Computed values

Calculations on FeB-type titanium monosilicide (Pnma) (-3.6% uniaxial strain along [010], other dimensions held) with SevenNet-0 (machine-learned potential) yield an elastic strain energy of 13.12 meV/atom and a σ (uniaxial, tension positive) of -8.321 GPa. With PBE, we obtain for InAlN2 (P3m1) (-3% biaxial strain in the (0001) plane, other dimensions held) an elastic strain energy of 28.02 meV/atom and an average in-plane stress (tensile positive) of -11.81 GPa. Calculations on Mn3S2Se (I-4m2) (spins ferromagnetic) with revPBE yield a mean atomic volume of 24.5 Å³/atom. With SevenNet-l3i5 (machine-learned potential), we obtain for GeSi3 (Fmm2) a lowest zone-centre optic mode frequency (negative when imaginary) of 152.4 1/cm. With TPSS, we obtain for NiRh2O4 (Fd-3m) (remark: not the ground state; doubtful: it includes the strain energy of another functional's geometry) an E_form of -0.66 eV atom⁻¹. With PBE, we obtain for TiTaO4 (Pmn21) (+2% biaxial strain in the (100) plane) a mean atomic volume of 11.8 Å³/atom. With PET-OMat-S (machine-learned potential), we obtain for Pb3C2Ge (I-4m2) an E_form of 1.13 eV atom⁻¹. With r²SCAN, we obtain for Cd3Ga2SiO8 (Cm) a theoretical minimum direct band gap of 1.270 eV.